Calculated properties

Within PBEsol on HSE06 geometries, a defect pair of O-site C and Hf-site Lu in monoclinic HfO2 (charge +2, spin 1/2, on the O site with 3 Hf at a mean 2.08 Å, about C1 symmetry, nucleus: Hf with 6 O at 2.06 to 2.22 Å and 1 C at 2.30 Å, 2.3 Å from the atom with the most spin) is found to have a Voronoi spin population of the atom of 0.099 electrons.